Computed values

Q: What does r2SCAN give for the point defect Li_{In}^× in alpha-LiFeO2-type lithium indium oxide (32-atom supercell at +1.2% equibiaxial strain parallel to (001), pure elements as reservoirs) (remark: doubtful: it includes the strain energy of another functional's geometry)?
A: The defect formation energy is 3.64 eV.

Task: estimate the r2SCAN+D3(BJ) result for the point defect Se_{Cl} in SiS2-type beryllium chloride (25% Se substitution).
Answer: net spin moment of the cell 1 μB and largest spin moment on one atom 0.534 μB

Task: estimate the PBE+D3(BJ) result for BiInSb2Te6 (Cm).
Answer: energy of formation -0.18 eV per atom

Task: estimate the PBE result for the (100) surface of VNbO4 (I-4m2) (5.8 Å film).
Answer: work function 3.98 eV

Task: estimate the RPBE result for the (001) surface of scheelite-type PbWO4 (I41/a) (11.6 Å film).
Answer: electron affinity 3.97 eV

Q: What does PBEsol give for SnZrGeSiO8 (Pm, #6)?
A: The static permittivity is 18.2.

Task: estimate the LDA result for Al substituting for Sn in ZrSnTe4 (P-3m1) (1 in 4) (remark: doubtful: it includes the strain energy of another functional's geometry).
Answer: substitution energy -0.72 eV

Measurements on bulk AlAs (zincblende, F-43m) find a smallest direct gap of 3.14 eV (300 K, transmission).
Q: What does HSE06 give for the (110) aluminum arsenide surface (d_slab = 10.0 Å)?
A: The calculated smallest direct gap is 1.949 eV.

Task: estimate the PBE result for the point defect In_{Ga}^× in GaInO3 (R32, #155) (40-atom supercell, elemental reference states).
Answer: defect formation energy 0.67 eV

Experimentally, CuCl (F-43m) has a formation enthalpy of -134.7 kJ/mol, or -0.698 eV/atom (zincblende, 298 K).
Task: estimate the PET-MAD-S 1.6+D3(BJ) (machine-learned potential) result for zinc-blende CuCl (F-43m).
Answer: energy of formation -0.55 eV per atom

Task: estimate the PBEsol result for the (010) tantala surface (Cmmm, #65) (d_slab = 13.0 Å).
Answer: surface energy 0.75 J/m²

Task: estimate the PBEsol result for the (001) surface of Ti7C2N5 (C2/m) (13.2 Å film).
Answer: calculated band gap 0.00 eV

Q: What does HSE06 give for Ga2AlNAs2 (I-4m2)?
A: The calculated band gap is 0.60 eV.

Task: estimate the HSE06@PBE result for a sheet of MoSeTe (C2/m) (1 layer).
Answer: ionization potential 5.10 eV

Q: What does B3LYP give for GaAlIn2SSe3 (P3m1, #156) (remark: doubtful: it includes the strain energy of another functional's geometry)?
A: The energy of mixing from In2Ga2SSe3 and In2Al2SSe3 in the P3m1 structure is -9.032 meV/atom.

Task: estimate the PBE result for Fe5Ni (Cmmm).
Answer: energy of formation 0.01 eV per atom

Task: estimate the PBE result for the point defect V_{N}^× (next to 1 In and 5 Sc) in InSc3YN5 (Cm, #8) (30-atom supercell, elemental reference states) (remark: doubtful: it includes the strain energy of another functional's geometry).
Answer: defect formation energy 3.18 eV

Task: estimate the PBEsol result for the (110) Ti3ZrN4 surface (P4/mmm, #123) (d_slab = 8.6 Å).
Answer: calculated band gap 0.00 eV

Q: What does MACE-MPA-0 (machine-learned potential) give for the point defect V_{Ru}^× in orthorhombic ruthenium diboride (24-atom cell, B-rich growth conditions)?
A: The defect formation energy is 2.94 eV.

Q: What does PBE give for the (010) Ge5Si3C2 surface (Cm, #8) (d_slab = 3.7 Å)?
A: The surface energy is 0.63 J/m².

Q: What does LDA give for V substituting for Hf in Hf2N2S (P-3m1) (1 in 12) (remark: doubtful: the moment doesn't fit the electron count, so bands are partly filled on this k-mesh)?
A: The net spin moment of the cell is 0.839 μB and the largest spin moment on one atom is 0.747 μB.

Task: estimate the EAM (force field) result for the (010) NiCo5Fe6 surface (Cmmm, #65) (d_slab = 17.8 Å).
Answer: surface energy 1.74 J/m²

Q: What does LAK give for TiHfMg2O6 (P4/mmm, #123) (remark: doubtful: it includes the strain energy of another functional's geometry)?
A: The energy of formation is -2.82 eV per atom.

Q: What does PBE give for the (11-20) SnSi3 surface (P3m1, #156) (10.0 Å thick hydrogen-passivated film) (remark: doubtful: it includes the strain energy of another functional's geometry)?
A: The surface energy relative to the bulk and H2 molecules is 0.005 J/m².